Relaxed structures from a DFT study of these cases:
- bis(ethylcyclopentadienyl)ruthenium adsorbed on a full inhibitor layer of butanethiol (bound by BuSH → C4H9S* + ½ H2; 7.0 per nm²) on bare Rh(111)
- the reaction Ru(EtCp)2 → Ru(EtCp)* + EtCp* (Ru(EtCp)2 = bis(ethylcyclopentadienyl)ruthenium) at a full inhibitor layer of butanethiol (bound by BuSH → C4H9S* + ½ H2; 7.0 per nm²) on bare Rh(111)
- the reaction [C4H9S]* + Ru(EtCp)2 → EtCp* + [C4H9S]Ru(EtCp) (Ru(EtCp)2 = bis(ethylcyclopentadienyl)ruthenium) at a full inhibitor layer of butanethiol (bound by BuSH → C4H9S* + ½ H2; 7.0 per nm²) on bare Rh(111)
- the reaction Ru(EtCp)2 → C14H17Ru* + H* (by C-H scission; Ru(EtCp)2 = bis(ethylcyclopentadienyl)ruthenium) at a full inhibitor layer of butanethiol (bound by BuSH → C4H9S* + ½ H2; 7.0 per nm²) on bare Rh(111)
- bis(ethylcyclopentadienyl)ruthenium adsorbed on a full inhibitor layer of butanethiol (bound by BuSH → C4H9S* + ½ H2; 7.0 per nm²), less one molecule per cell, on bare Rh(111)
- the reaction Ru(EtCp)2 → C14H17Ru* + H* (by C-H scission; Ru(EtCp)2 = bis(ethylcyclopentadienyl)ruthenium) at a full inhibitor layer of butanethiol (bound by BuSH → C4H9S* + ½ H2; 7.0 per nm²), less one molecule per cell, on bare Rh(111)
- the reaction Ru(EtCp)2 → Ru(EtCp)* + EtCp* (Ru(EtCp)2 = bis(ethylcyclopentadienyl)ruthenium) at a full inhibitor layer of butanethiol (bound by BuSH → C4H9S* + ½ H2; 7.0 per nm²), less one molecule per cell, on bare Rh(111)
- the reaction [C4H9S]* + Ru(EtCp)2 → EtCp* + [C4H9S]Ru(EtCp) (Ru(EtCp)2 = bis(ethylcyclopentadienyl)ruthenium) at a full inhibitor layer of butanethiol (bound by BuSH → C4H9S* + ½ H2; 7.0 per nm²), less one molecule per cell, on bare Rh(111)

They can include metastable forms and reference structures, such as a clean host or a free molecule. Learned potentials proposed many of the starting structures, and made any amorphous part.

A slab (C42H81Rh64RuS7, net moment 7.5 μB), relaxed in r2SCAN+rVV10 with the first 32 atoms held:
195
Lattice="10.7142 0 0 -5.3571 9.2788 0 0 0 35" pbc="T T F"
Rh 0 1.546 6
Rh 2.679 1.546 6
Rh 5.357 1.546 6
Rh 8.036 1.546 6
Rh -1.339 3.866 6
Rh 1.339 3.866 6
Rh 4.018 3.866 6
Rh 6.696 3.866 6
Rh -2.679 6.186 6
Rh 0 6.186 6
Rh 2.679 6.186 6
Rh 5.357 6.186 6
Rh -4.018 8.506 6
Rh -1.339 8.506 6
Rh 1.339 8.506 6
Rh 4.018 8.506 6
Rh 1.339 0.773 8.187
Rh 4.018 0.773 8.187
Rh 6.696 0.773 8.187
Rh 9.375 0.773 8.187
Rh 0 3.093 8.187
Rh 2.679 3.093 8.187
Rh 5.357 3.093 8.187
Rh 8.036 3.093 8.187
Rh -1.339 5.413 8.187
Rh 1.339 5.413 8.187
Rh 4.018 5.413 8.187
Rh 6.696 5.413 8.187
Rh -2.679 7.732 8.187
Rh 0 7.732 8.187
Rh 2.679 7.732 8.187
Rh 5.357 7.732 8.187
Rh 1.335 2.327 10.313
Rh 4.013 2.316 10.336
Rh 6.695 2.307 10.348
Rh 9.372 2.313 10.339
Rh 5.352 4.635 10.34
Rh 8.03 4.639 10.302
Rh 0.008 4.65 10.349
Rh 1.354 6.948 10.34
Rh -1.349 6.959 10.349
Rh 2.672 9.262 10.338
Rh 0.007 0.002 10.378
Rh 2.682 0.005 10.368
Rh 2.701 4.647 10.413
Rh 4.014 6.964 10.388
Rh 6.693 6.958 10.354
Rh -0.015 9.261 10.358
Rh 5.375 1.5 12.517
Rh 8.025 1.541 12.523
Rh -0.022 1.555 12.506
Rh 6.692 3.826 12.48
Rh -1.346 3.858 12.511
Rh 1.322 3.882 12.49
Rh -2.707 6.133 12.53
Rh -0.035 6.158 12.497
Rh 5.367 6.205 12.529
Rh 1.302 8.5 12.502
Rh 2.625 1.566 12.565
Rh 4.054 3.808 12.582
Rh -4.021 8.501 12.584
Rh -1.386 8.536 12.593
Rh 4.045 8.54 12.584
Rh 2.736 6.176 12.96
S 1.018 7.067 14.232
S 1.357 2.596 14.303
S -2.496 4.616 14.274
S 8.545 0.435 14.405
S 4.663 2.386 14.415
S -2.733 8.093 14.42
S 4.403 5.804 14.499
H 6.8 2.52 15.536
H 1.558 4.661 15.531
H -1.211 2.325 15.568
H 5.378 7.729 15.595
C 1.933 3.657 15.738
H 3.021 3.692 15.656
H -0.554 4.676 15.674
H -1.43 6.227 15.678
H -0.337 8.247 15.746
H 1.315 8.89 15.724
H 1.553 0.453 15.811
H 3.3 0.684 15.812
H -0.236 0.872 15.794
C 9.459 1.257 15.787
C 5.796 2.867 15.778
H 5.804 3.96 15.806
C -1.534 5.144 15.77
C 4.538 7.073 15.834
H 3.626 7.666 15.813
C 0.719 7.979 15.817
C -2.85 9.213 15.884
H 8.296 3.659 17.034
C -2.256 4.739 17.042
H 7.463 5.193 17.046
H 2.098 6.874 17.032
C 8.738 0.938 17.09
H 5.412 1.19 17.075
H 7.733 1.368 17.068
C 5.241 2.273 17.068
H 4.154 2.397 17.079
C 1.468 3.118 17.073
H 0.378 3.151 17.116
H 5.693 5.82 17.133
H 0.463 6.269 17.082
C 4.715 6.31 17.139
C 1.051 7.187 17.064
H -3.55 7.603 17.129
H -1.821 7.809 17.134
C -2.761 8.364 17.144
H 3.239 9.137 17.15
H 1.743 2.067 17.159
H 3.981 5.498 17.17
H 3.146 3.814 18.218
H 1.82 4.943 18.165
H -0.213 1.021 18.305
C 9.481 1.409 18.335
H -1.132 2.496 18.305
H 6.905 2.809 18.324
C 5.818 2.9 18.332
C 2.055 3.881 18.258
H 5.612 3.974 18.323
H -0.501 4.727 18.281
C -1.509 5.15 18.307
H -1.376 6.233 18.297
C 0.794 7.997 18.337
H -0.237 8.363 18.326
H 1.418 8.894 18.32
H 1.551 0.44 18.433
H 3.281 0.665 18.437
C 4.573 7.149 18.401
H 3.595 7.634 18.389
H 5.307 7.961 18.401
C -2.858 9.177 18.431
H 5.46 1.205 19.63
C 5.275 2.283 19.61
C 1.576 3.378 19.614
C -2.188 4.757 19.612
C 1.046 7.231 19.631
C 8.829 1.01 19.653
H 7.807 1.39 19.722
H 4.195 2.429 19.704
H 0.492 3.461 19.723
H 8.454 3.675 19.731
H 7.512 5.157 19.661
H 3.947 5.531 19.705
C 4.696 6.328 19.679
H 0.392 6.362 19.72
H 2.074 6.869 19.689
H -3.518 7.542 19.699
C -2.775 8.343 19.703
H 1.841 2.33 19.773
H 5.673 5.849 19.755
H -1.794 7.878 19.828
H 3.426 9.206 19.776
H 2.028 3.96 20.421
H 9.39 1.415 20.501
H 5.738 2.71 20.503
H -1.637 5.149 20.471
H 0.874 7.866 20.503
H 4.56 6.945 20.57
H -2.963 8.959 20.587
H 4.495 0.271 21.459
H 7.111 0.821 21.856
H 3.702 3.793 22.003
C 5.013 0.252 22.405
H 6.306 4.331 22.42
H -2.192 6.997 22.524
C 6.396 0.541 22.615
H 1.813 2.095 22.588
H 1.253 3.766 22.62
C 4.208 3.749 22.955
C 1.344 2.856 23.216
C 5.591 4.031 23.173
H -3.019 9.252 23.234
H 0.336 2.521 23.465
C -2.455 7.197 23.566
Ru 5.187 1.963 23.738
H -3.474 6.843 23.733
C -0.937 9.189 23.663
C -2.33 8.693 23.872
C 6.668 0.385 24.008
C 3.608 3.405 24.21
H -1.781 6.613 24.196
H 7.624 0.526 24.486
C 2.164 3.105 24.475
C 5.859 3.864 24.565
C 0.096 9.277 24.651
H -2.634 8.888 24.905
H 1.726 3.945 25.027
H 2.101 2.24 25.142
H 6.811 4.013 25.051
C 4.64 3.476 25.201
H -0.028 9.073 25.704
H 4.508 3.284 26.255

A slab (C42H81Rh64RuS7, net moment 7.5 μB), relaxed in r2SCAN+rVV10 with the first 32 atoms held:
195
Lattice="10.7142 0 0 -5.3571 9.2788 0 0 0 35" pbc="T T F"
Rh 0 1.546 6
Rh 2.679 1.546 6
Rh 5.357 1.546 6
Rh 8.036 1.546 6
Rh -1.339 3.866 6
Rh 1.339 3.866 6
Rh 4.018 3.866 6
Rh 6.696 3.866 6
Rh -2.679 6.186 6
Rh 0 6.186 6
Rh 2.679 6.186 6
Rh 5.357 6.186 6
Rh -4.018 8.506 6
Rh -1.339 8.506 6
Rh 1.339 8.506 6
Rh 4.018 8.506 6
Rh 1.339 0.773 8.187
Rh 4.018 0.773 8.187
Rh 6.696 0.773 8.187
Rh 9.375 0.773 8.187
Rh 0 3.093 8.187
Rh 2.679 3.093 8.187
Rh 5.357 3.093 8.187
Rh 8.036 3.093 8.187
Rh -1.339 5.413 8.187
Rh 1.339 5.413 8.187
Rh 4.018 5.413 8.187
Rh 6.696 5.413 8.187
Rh -2.679 7.732 8.187
Rh 0 7.732 8.187
Rh 2.679 7.732 8.187
Rh 5.357 7.732 8.187
Rh 1.335 2.327 10.314
Rh 4.013 2.317 10.336
Rh 6.696 2.307 10.348
Rh 9.373 2.314 10.34
Rh 5.352 4.636 10.34
Rh 8.031 4.64 10.302
Rh 0.008 4.651 10.349
Rh 1.354 6.949 10.341
Rh -1.348 6.96 10.348
Rh 2.672 9.262 10.339
Rh 0.007 0.002 10.377
Rh 2.682 0.006 10.368
Rh 2.701 4.647 10.412
Rh 4.014 6.964 10.389
Rh 6.694 6.959 10.354
Rh -0.014 9.261 10.358
Rh 5.376 1.5 12.515
Rh 8.025 1.543 12.523
Rh -0.022 1.557 12.506
Rh 6.694 3.827 12.479
Rh -1.345 3.858 12.512
Rh 1.322 3.883 12.491
Rh -2.706 6.134 12.529
Rh -0.034 6.159 12.498
Rh 5.369 6.205 12.528
Rh 1.302 8.5 12.504
Rh 2.625 1.568 12.567
Rh 4.055 3.81 12.579
Rh -4.02 8.502 12.583
Rh -1.385 8.538 12.593
Rh 4.046 8.541 12.583
Rh 2.736 6.177 12.954
S 1.021 7.063 14.235
S 1.358 2.605 14.309
S -2.491 4.621 14.277
S 8.549 0.439 14.404
S 4.664 2.391 14.409
S -2.732 8.096 14.418
S 4.401 5.804 14.497
H 6.804 2.533 15.525
H 1.578 4.668 15.539
H -1.21 2.329 15.57
H 5.376 7.732 15.587
C 1.939 3.659 15.749
H 3.027 3.68 15.674
H -0.547 4.694 15.674
H -1.434 6.238 15.68
H -0.329 8.255 15.746
H 1.327 8.888 15.723
H 1.55 0.457 15.804
H 3.296 0.693 15.804
H -0.237 0.876 15.802
C 9.459 1.262 15.791
C 5.799 2.876 15.768
H 5.803 3.968 15.799
C -1.53 5.155 15.772
C 4.537 7.076 15.828
H 3.624 7.668 15.808
C 0.726 7.98 15.819
C -2.851 9.22 15.878
H 8.313 3.663 17.035
C -2.251 4.745 17.042
H 7.463 5.187 17.041
H 2.097 6.876 17.045
C 8.732 0.942 17.091
H 5.416 1.191 17.055
H 7.728 1.374 17.064
C 5.248 2.274 17.056
H 4.161 2.402 17.074
C 1.456 3.126 17.08
H 0.366 3.175 17.116
H 5.693 5.826 17.131
H 0.459 6.278 17.094
C 4.716 6.318 17.135
C 1.051 7.193 17.071
H -3.542 7.608 17.125
H -1.814 7.825 17.131
C -2.758 8.374 17.139
H 3.232 9.142 17.148
H 1.714 2.071 17.167
H 3.98 5.507 17.172
H 3.133 3.801 18.245
H 1.818 4.942 18.186
H -0.221 1.028 18.306
C 9.471 1.412 18.34
H -1.145 2.498 18.314
H 6.919 2.809 18.305
C 5.831 2.889 18.322
C 2.042 3.877 18.276
H 5.615 3.961 18.333
H -0.504 4.752 18.295
C -1.516 5.166 18.311
H -1.392 6.25 18.299
C 0.791 8.017 18.335
H -0.239 8.384 18.314
H 1.416 8.912 18.309
H 1.543 0.442 18.425
H 3.27 0.686 18.424
C 4.575 7.165 18.392
H 3.602 7.658 18.371
H 5.317 7.97 18.392
C -2.86 9.189 18.423
H 5.493 1.167 19.587
C 5.304 2.244 19.592
C 1.545 3.371 19.625
C -2.202 4.771 19.613
H 7.49 5.152 19.647
C 1.035 7.272 19.644
C 8.828 1.004 19.662
H 7.809 1.385 19.749
H 4.225 2.383 19.699
H 0.457 3.432 19.707
H 8.459 3.689 19.741
H 3.916 5.561 19.685
C 4.676 6.347 19.671
H 0.385 6.4 19.74
H 2.064 6.918 19.719
H -3.499 7.554 19.702
C -2.765 8.363 19.699
H 1.827 2.328 19.793
H 5.646 5.854 19.762
H -1.778 7.911 19.826
H 3.426 9.199 19.776
H 1.963 3.965 20.441
H 9.402 1.4 20.505
H 5.773 2.656 20.489
H -1.667 5.182 20.474
H 0.848 7.921 20.504
H 4.537 6.962 20.563
H -2.958 8.983 20.579
H 3.999 4.018 21.448
H 4.493 0.449 21.495
H 7.029 0.931 22.296
H 1.484 5.519 22.309
C 4.837 0.51 22.517
C 4.25 4.077 22.496
H 6.453 4.506 22.459
H 1.646 3.024 22.629
H -2.532 7.391 22.571
H 2.051 0.49 22.858
C 6.178 0.765 22.941
C 5.551 4.331 23.03
H 0.048 4.878 23.116
C 1.124 5.034 23.22
C 1.855 3.709 23.457
H -4.035 7.46 23.501
C -2.978 7.734 23.508
C 3.333 3.898 23.581
C 4.009 0.352 23.674
Ru 4.879 2.358 23.667
C -2.792 9.246 23.671
H 1.289 5.727 24.047
H -2.491 7.194 24.323
C 6.189 0.766 24.37
H 1.475 3.228 24.362
C 5.449 4.309 24.455
H 2.096 0.303 24.6
C 4.856 0.512 24.82
C 4.085 4.045 24.792
H 7.051 0.936 24.998
H 6.259 4.461 25.152
H 4.533 0.455 25.85
H 3.682 3.963 25.792

A slab (C28H63Rh64S7, net moment 7.5 μB), relaxed in r2SCAN+rVV10 with the first 32 atoms held:
162
Lattice="10.7142 0 0 -5.3571 9.2788 0 0 0 27.5" pbc="T T F"
Rh 0 1.546 6
Rh 2.679 1.546 6
Rh 5.357 1.546 6
Rh 8.036 1.546 6
Rh -1.339 3.866 6
Rh 1.339 3.866 6
Rh 4.018 3.866 6
Rh 6.696 3.866 6
Rh -2.679 6.186 6
Rh 0 6.186 6
Rh 2.679 6.186 6
Rh 5.357 6.186 6
Rh -4.018 8.506 6
Rh -1.339 8.506 6
Rh 1.339 8.506 6
Rh 4.018 8.506 6
Rh 1.339 0.773 8.187
Rh 4.018 0.773 8.187
Rh 6.696 0.773 8.187
Rh 9.375 0.773 8.187
Rh 0 3.093 8.187
Rh 2.679 3.093 8.187
Rh 5.357 3.093 8.187
Rh 8.036 3.093 8.187
Rh -1.339 5.413 8.187
Rh 1.339 5.413 8.187
Rh 4.018 5.413 8.187
Rh 6.696 5.413 8.187
Rh -2.679 7.732 8.187
Rh 0 7.732 8.187
Rh 2.679 7.732 8.187
Rh 5.357 7.732 8.187
Rh 1.335 2.327 10.314
Rh 4.013 2.317 10.337
Rh 6.694 2.307 10.348
Rh 9.373 2.313 10.339
Rh 5.352 4.635 10.34
Rh 8.03 4.64 10.302
Rh 0.008 4.65 10.349
Rh 1.354 6.949 10.34
Rh -1.349 6.96 10.348
Rh 2.672 9.262 10.337
Rh 0.008 0.002 10.376
Rh 2.682 0.006 10.369
Rh 2.701 4.646 10.414
Rh 4.014 6.964 10.387
Rh 6.694 6.959 10.353
Rh -0.015 9.262 10.359
Rh 5.376 1.5 12.52
Rh 8.025 1.542 12.521
Rh -0.022 1.557 12.504
Rh 6.692 3.826 12.48
Rh -1.346 3.858 12.511
Rh 1.321 3.883 12.492
Rh -2.707 6.134 12.529
Rh -0.035 6.159 12.497
Rh 5.369 6.205 12.526
Rh 1.302 8.5 12.502
Rh 2.624 1.568 12.568
Rh 4.054 3.807 12.582
Rh -4.021 8.503 12.583
Rh -1.386 8.538 12.594
Rh 4.046 8.54 12.582
Rh 2.737 6.177 12.95
S 1.022 7.064 14.231
S 1.361 2.61 14.314
S -2.496 4.618 14.274
S 8.55 0.44 14.401
S 4.667 2.386 14.421
S -2.735 8.098 14.42
S 4.402 5.802 14.493
H 1.582 4.676 15.537
H -1.208 2.331 15.563
H 6.8 2.522 15.553
H 5.381 7.73 15.579
H 3.032 3.688 15.676
H -0.548 4.687 15.666
H -1.431 6.234 15.673
H -0.337 8.253 15.736
H 1.313 8.901 15.707
H 1.548 0.456 15.811
H 3.293 0.695 15.804
H -0.235 0.878 15.795
C 9.461 1.264 15.785
C 5.795 2.868 15.791
C 1.943 3.668 15.75
H 5.801 3.96 15.819
C -1.53 5.151 15.765
C 4.541 7.075 15.822
H 3.629 7.668 15.803
C 0.72 7.988 15.808
C -2.852 9.221 15.881
H 8.312 3.663 17.035
C -2.248 4.744 17.038
H 7.468 5.19 17.041
H 2.102 6.895 17.031
C 8.736 0.946 17.085
H 5.404 1.191 17.088
H 7.733 1.38 17.061
C 5.237 2.274 17.082
H 4.15 2.402 17.09
C 1.46 3.139 17.083
H 0.37 3.187 17.117
H 5.699 5.826 17.122
H 0.467 6.29 17.09
C 4.722 6.318 17.129
C 1.055 7.208 17.061
H -3.537 7.612 17.137
H -1.809 7.827 17.129
C -2.753 8.377 17.143
H 3.233 9.146 17.142
H 1.718 2.083 17.172
H 3.986 5.508 17.17
H 3.136 3.818 18.242
H 1.818 4.955 18.192
H -0.215 1.028 18.297
C 9.478 1.413 18.333
H -1.138 2.499 18.309
H 6.899 2.791 18.35
C 5.814 2.901 18.347
C 2.046 3.89 18.278
H 5.627 3.978 18.323
H -0.494 4.754 18.28
C -1.506 5.167 18.302
H -1.385 6.251 18.289
C 0.797 8.035 18.322
H -0.234 8.398 18.305
H 1.419 8.932 18.294
H 1.556 0.44 18.443
H 3.281 0.698 18.412
C 4.586 7.169 18.383
H 3.609 7.654 18.369
H 5.321 7.981 18.371
C -2.842 9.195 18.428
C 5.247 2.317 19.634
C 1.553 3.374 19.626
C -2.187 4.768 19.604
H 7.505 5.145 19.641
C 1.048 7.29 19.628
C 8.834 1.001 19.652
H 5.413 1.238 19.69
H 7.811 1.374 19.738
H 4.171 2.486 19.71
H 0.47 3.473 19.725
H 8.479 3.686 19.729
H 3.964 5.566 19.705
H 5.691 5.886 19.746
H 0.399 6.418 19.728
C 4.713 6.362 19.667
H 2.078 6.937 19.698
H -3.462 7.579 19.736
C -2.716 8.375 19.704
H 1.796 2.318 19.761
H -1.734 7.906 19.793
H 3.439 9.196 19.764
H 2.009 3.929 20.45
H 9.402 1.399 20.498
H 5.714 2.772 20.511
H -1.653 5.179 20.465
H 0.866 7.941 20.487
H 4.581 6.991 20.551
H -2.861 9.001 20.587

A slab (C38H72Rh64RuS6, net moment 7.2 μB), relaxed in r2SCAN+rVV10 with the first 32 atoms held:
181
Lattice="10.7142 0 0 -5.3571 9.2788 0 0 0 32.5" pbc="T T F"
Rh 0 1.546 6
Rh 2.679 1.546 6
Rh 5.357 1.546 6
Rh 8.036 1.546 6
Rh -1.339 3.866 6
Rh 1.339 3.866 6
Rh 4.018 3.866 6
Rh 6.696 3.866 6
Rh -2.679 6.186 6
Rh 0 6.186 6
Rh 2.679 6.186 6
Rh 5.357 6.186 6
Rh -4.018 8.506 6
Rh -1.339 8.506 6
Rh 1.339 8.506 6
Rh 4.018 8.506 6
Rh 1.339 0.773 8.187
Rh 4.018 0.773 8.187
Rh 6.696 0.773 8.187
Rh 9.375 0.773 8.187
Rh 0 3.093 8.187
Rh 2.679 3.093 8.187
Rh 5.357 3.093 8.187
Rh 8.036 3.093 8.187
Rh -1.339 5.413 8.187
Rh 1.339 5.413 8.187
Rh 4.018 5.413 8.187
Rh 6.696 5.413 8.187
Rh -2.679 7.732 8.187
Rh 0 7.732 8.187
Rh 2.679 7.732 8.187
Rh 5.357 7.732 8.187
Rh 1.328 2.319 10.348
Rh 4.012 2.318 10.324
Rh 5.353 4.625 10.341
Rh 8.027 4.638 10.309
Rh 1.347 6.947 10.345
Rh 6.687 6.951 10.349
Rh -2.681 9.272 10.337
Rh 2.673 9.265 10.342
Rh 5.35 9.268 10.344
Rh 6.701 2.312 10.363
Rh 9.368 2.322 10.35
Rh 2.689 4.649 10.402
Rh 0.009 4.651 10.362
Rh -1.346 6.96 10.357
Rh 4.013 6.95 10.362
Rh -0.017 9.264 10.354
Rh 5.378 1.517 12.523
Rh 2.621 1.569 12.486
Rh 1.323 3.836 12.496
Rh 6.696 3.84 12.484
Rh -2.712 6.168 12.506
Rh -0.02 6.16 12.524
Rh 5.358 6.193 12.537
Rh -4.03 8.507 12.541
Rh 1.309 8.529 12.492
Rh 4.029 8.499 12.492
Rh 8.026 1.54 12.565
Rh 0 1.563 12.564
Rh 4.009 3.819 12.575
Rh -1.324 3.874 12.553
Rh -1.395 8.557 12.612
Rh 2.701 6.167 12.97
S 1.066 7.164 14.242
S 9.371 0.978 14.313
S -2.456 4.774 14.281
S 4.461 2.398 14.352
S -2.832 8.323 14.442
S 4.357 5.794 14.5
H 2.614 1.262 15.498
H -1.327 6.501 15.519
H 1.02 0.492 15.59
H 6.522 2.254 15.568
H 5.886 3.913 15.589
H -0.002 8.736 15.63
H 1.744 9.021 15.594
C 2.092 0.325 15.705
H -0.137 2.51 15.745
C 5.624 2.861 15.712
H 8.836 2.863 15.698
H 5.478 7.556 15.68
H 3.73 7.81 15.741
C -1.137 2.073 15.812
C -1.562 5.463 15.756
C 4.516 7.061 15.837
C 0.976 8.259 15.753
H -0.636 4.892 15.854
H -3.355 5.96 16.797
C 4.94 2.583 17.037
C -2.459 5.353 16.971
H 10.057 0.431 17.114
H 8.362 0.848 17.08
C 9.369 1.282 17.087
H 4.629 1.533 17.064
H 4.021 3.18 17.098
H 7.907 4.322 17.076
C 4.46 6.293 17.149
H 0.447 6.676 17.108
C 1.115 7.539 17.079
H -1.85 8.779 17.08
C -2.916 9.031 17.067
H 5.274 5.563 17.169
H 3.538 5.698 17.18
H 2.126 7.147 17.185
H -3.442 8.079 17.205
H 2.681 1.608 18.129
H 6.761 2.321 18.144
H -0.221 8.85 18.132
H 6.798 0.083 18.18
C 2.117 0.677 18.233
H 1.064 0.956 18.179
C 5.823 2.877 18.243
H 6.096 3.935 18.238
H -1.478 6.847 18.158
C 0.8 8.477 18.246
C -1.169 2.124 18.35
H -0.18 2.598 18.337
H 8.826 2.948 18.339
C -1.773 5.799 18.257
H 3.769 7.945 18.346
H -0.844 5.231 18.388
C 4.536 7.167 18.395
H 5.495 7.698 18.41
H 7.117 6.178 19.35
C -2.653 5.647 19.488
C 2.396 0.045 19.591
C 9.369 1.308 19.626
H 4.934 1.466 19.633
C 5.157 2.533 19.567
C 0.953 7.835 19.618
H 10.098 0.494 19.678
H 8.373 0.857 19.668
H 4.214 3.075 19.678
H 7.821 4.599 19.688
H 3.381 5.859 19.673
C 4.355 6.353 19.668
H 0.353 6.927 19.704
H -1.926 8.977 19.671
H 5.112 5.569 19.753
H 1.989 7.558 19.818
H -3.605 8.457 19.761
H 1.783 2.982 19.985
H 2.22 0.754 20.402
H 5.794 2.793 20.417
H -0.651 4.049 20.44
H -2.17 6.058 20.378
H 0.637 8.521 20.41
H 9.503 1.921 20.52
H 4.416 6.977 20.564
C 1.546 3.729 20.729
C 0.257 4.293 20.968
C 2.462 4.337 21.644
H 3.522 4.14 21.713
C 0.38 5.247 22.023
H 3.817 1.62 22.072
H 1.036 0.368 22.438
C 1.748 5.286 22.444
H -0.423 5.844 22.428
H -1.914 9.234 22.51
Ru 0.944 3.276 22.774
C 3.915 0.875 22.863
H 2.753 7.087 22.924
H 4.977 0.665 23.009
H 9.357 1.468 22.985
C 0.849 1.132 23.177
C -0.423 1.716 23.465
C 2.354 6.21 23.453
H 3.216 5.715 23.91
C 1.83 1.729 24.036
H 0.557 7.243 24.101
C 3.279 1.372 24.154
H 3.82 2.25 24.521
C -0.241 2.679 24.503
C 1.383 6.674 24.531
H 3.386 0.603 24.931
C 1.144 2.684 24.855
H -1.013 3.288 24.947
H 0.957 5.82 25.06
H 1.885 7.316 25.256
H 1.606 3.296 25.616

A slab (C38H72Rh64RuS6, net moment 7.1 μB), relaxed in r2SCAN+rVV10 with the first 32 atoms held:
181
Lattice="10.7142 0 0 -5.3571 9.2788 0 0 0 32.5" pbc="T T F"
Rh 0 1.546 6
Rh 2.679 1.546 6
Rh 5.357 1.546 6
Rh 8.036 1.546 6
Rh -1.339 3.866 6
Rh 1.339 3.866 6
Rh 4.018 3.866 6
Rh 6.696 3.866 6
Rh -2.679 6.186 6
Rh 0 6.186 6
Rh 2.679 6.186 6
Rh 5.357 6.186 6
Rh -4.018 8.506 6
Rh -1.339 8.506 6
Rh 1.339 8.506 6
Rh 4.018 8.506 6
Rh 1.339 0.773 8.187
Rh 4.018 0.773 8.187
Rh 6.696 0.773 8.187
Rh 9.375 0.773 8.187
Rh 0 3.093 8.187
Rh 2.679 3.093 8.187
Rh 5.357 3.093 8.187
Rh 8.036 3.093 8.187
Rh -1.339 5.413 8.187
Rh 1.339 5.413 8.187
Rh 4.018 5.413 8.187
Rh 6.696 5.413 8.187
Rh -2.679 7.732 8.187
Rh 0 7.732 8.187
Rh 2.679 7.732 8.187
Rh 5.357 7.732 8.187
Rh 4.017 2.31 10.321
Rh 5.358 4.623 10.343
Rh 8.03 4.64 10.311
Rh 6.689 6.949 10.344
Rh 4.021 6.953 10.34
Rh -2.679 9.269 10.343
Rh 2.669 9.267 10.347
Rh 5.351 9.277 10.34
Rh 1.325 2.316 10.351
Rh 6.701 2.313 10.37
Rh 9.367 2.325 10.351
Rh 2.68 4.627 10.354
Rh 0.001 4.657 10.377
Rh 1.34 6.947 10.359
Rh -1.345 6.961 10.373
Rh -0.012 9.257 10.373
Rh 5.379 1.516 12.532
Rh 2.62 1.563 12.492
Rh 4.007 3.818 12.544
Rh 6.694 3.844 12.501
Rh -1.315 3.885 12.549
Rh 1.327 3.854 12.488
Rh -2.703 6.179 12.502
Rh 5.35 6.196 12.545
Rh -4.037 8.51 12.525
Rh 1.332 8.497 12.537
Rh 4.027 8.493 12.491
Rh 8.019 1.533 12.558
Rh 0.001 1.571 12.564
Rh 0.027 6.191 12.603
Rh 2.713 6.158 12.588
Rh -1.403 8.547 12.624
S -2.514 4.75 14.243
S 9.357 0.97 14.292
S 4.385 2.402 14.315
S 4.123 5.841 14.402
S 0.98 7.312 14.431
S -2.913 8.317 14.453
H 0.99 0.661 15.454
H -1.442 6.446 15.546
H 6.124 0.09 15.619
H 2.67 1.193 15.584
H 6.388 2.385 15.642
H 8.664 2.822 15.644
H 5.661 4.007 15.586
H 3.407 7.827 15.607
C 2.002 0.337 15.7
C 5.453 2.945 15.725
H 5.168 7.605 15.662
H -0.77 8.503 15.683
C 9.412 2.048 15.808
H -0.312 2.511 15.824
C -1.722 5.422 15.782
C 4.205 7.098 15.754
C 0.309 8.39 15.789
H -0.82 4.828 15.946
H 7.155 5.988 16.719
C -2.694 5.351 16.942
H 8.131 0.791 16.986
H 4.446 1.59 17.039
C 4.71 2.652 17.015
H 3.764 3.21 17.015
H 7.634 4.333 17.036
H 9.833 0.41 17.13
C 9.128 1.245 17.059
H 4.827 5.54 17.089
H 3.098 5.799 17.05
C 4.062 6.323 17.056
H 1.806 7.634 17.118
C 0.725 7.788 17.122
C -3.262 8.994 17.084
H 0.284 6.791 17.228
H -3.976 8.167 17.163
H -2.276 8.539 17.198
H 0.868 1.141 18.121
H 2.566 1.534 18.128
H 6.24 0.33 18.246
C 1.863 0.704 18.223
H 6.466 2.468 18.236
H 5.756 4.064 18.246
H -1.71 6.816 18.163
C 9.214 2.096 18.326
H 8.482 2.906 18.27
C 5.509 3 18.263
C -2.05 5.783 18.256
C 4.169 7.173 18.317
H 5.151 7.656 18.35
H 3.442 7.987 18.277
C 0.35 8.655 18.319
H -0.711 8.913 18.267
H -0.522 2.59 18.364
H -1.148 5.184 18.429
H 6.803 6.224 19.265
C -2.985 5.676 19.451
C 2.002 0.072 19.603
H 8.002 0.816 19.592
C 8.991 1.283 19.595
H 4.581 1.599 19.64
C 4.774 2.67 19.553
H 3.81 3.183 19.588
H 2.96 5.88 19.56
C 3.944 6.354 19.578
H 9.731 0.482 19.677
H 7.459 4.637 19.662
H 4.687 5.559 19.677
C 0.641 7.998 19.662
H -2.373 8.887 19.733
H 1.39 3.098 19.823
H 0.133 7.035 19.752
H 1.708 7.814 19.795
H -4.102 8.567 19.759
H 1.874 0.815 20.395
H 5.349 2.979 20.431
H -2.528 6.094 20.351
H 9.075 1.899 20.492
H -1.051 4.063 20.453
H 3.996 6.972 20.48
H 0.31 8.629 20.493
C 1.162 3.774 20.634
C -0.129 4.285 20.965
H 3.16 4.132 21.587
C 2.096 4.317 21.57
H -0.046 0.363 21.975
C 0.013 5.146 22.096
C 1.394 5.177 22.474
H -0.788 5.682 22.582
Ru 0.632 3.128 22.65
C 0.146 1.005 22.82
H 2.358 0.818 23.092
H 2.421 6.928 23.08
H 8.828 1.795 23.332
C 1.421 1.246 23.417
C -0.826 1.765 23.537
C 2.019 6.017 23.543
H 3.756 3.177 23.946
H 2.883 5.483 23.952
H 0.254 7.035 24.294
C 1.249 2.158 24.51
C -0.148 2.474 24.575
H 4.036 1.592 24.665
C 1.065 6.404 24.665
C 3.713 2.612 24.879
H 0.615 5.515 25.111
H -0.606 3.136 25.295
H 1.585 6.961 25.445
C 2.304 2.638 25.457
H 4.429 3.045 25.579
H 2.051 3.653 25.779
H 2.273 2.018 26.362
